According to DFT-r2SCAN, ZnCaLi2Rb2Se4 in C222 has an ε(0) of 9.9.

According to optB88-vdW, LaZnAs in P63/mmc (remark: doubtful: the pseudopotential, basis or grid may have caused an error; without LO-TO splitting) has a highest Γ-point phonon frequency of 247 cm^-1.